| Formula | Space group | Case | Functional | Remark | Result |
|---|---|---|---|---|---|
| WIrCu4 | F-43m, cubic | - | PET-OMAD-S (machine-learned potential) | without LO-TO splitting | top optical phonon 425 cm⁻¹ |
| rosiaite-type PbSb2O6 | - | - | r²SCAN | - | hole mass (harmonic mean over directions) 0.678 m_e |
| Ti8V3CrIr4 | Pm-3m, cubic | - | PBEsol | - | energy of formation -0.55 eV per atom |
| TaTi2 | P63/mmc | - | HSE06 | - | density of states within about 0.4 eV of the Fermi level 0.918 states/eV per atom |
| HfSiC2 | P-4m2, tetragonal | - | r²SCAN | without LO-TO splitting | top optical phonon 763 cm⁻¹ |
| NbRu4Al3 | I4/mmm, tetragonal | - | PET-MAD-S 1.6 (machine-learned potential) | - | energy of formation -0.71 eV per atom |
| Mn2Ga5 | P4/mbm, tetragonal | -3% biaxial strain in the (001) plane | PET-OMat-S (machine-learned potential) | - | energy relative to the unstrained cell 24.06 meV/atom; mean in-plane stress, positive in tension -9.064 GPa |
| K2NbRuO6 | Fm-3m, cubic | - | MS2 | - | calculated band gap 0.00 eV |